Calculated properties

Within r²SCAN, Sn at the Σ7 [-111] symmetric tilt boundary with a (321) boundary plane in bcc Mo (substituting for Mo 2.0 Å from the boundary plane, one solute atom per 0.93 nm²) (remark: this method missed its lab check) is found to have a solute binding energy relative to a substitutional site in bulk Mo, negative if bound of -0.27 eV.